At the r²SCAN level, Ag3PbF7 in Cm shows an electron effective mass of 0.53 electron masses. At the r2SCAN+rVV10 level, AgC4O2Br2 in P21/c shows an electron effective mass of 1.40 electron masses. At the r2SCAN+rVV10 level, monoclinic Ga6 Sn1 Te10 in C2 shows an electron effective mass of 0.47 electron masses. At the r2SCAN+U level, monoclinic Co1 Li3 Na1 O6 Te1 in C2 shows an electron effective mass of 0.71 electron masses. At the r2SCAN+rVV10 level, monoclinic Cl1 Cu1 Te2 in P2$_1$/c shows an electron effective mass of 0.72 electron masses. At the r2SCAN+rVV10 level, monoclinic ordered Rb$_{1.5}$Na$_{0.5}$AuAs in Pm shows an electron effective mass of 0.34 electron masses. According to r²SCAN, Ba2Y(BO3)2Cl in P21/m has an electron effective mass of 1.10 electron masses. According to r2SCAN+rVV10, Cs$_2$SnI$_6$ double perovskite has an electron effective mass of 0.23 electron masses.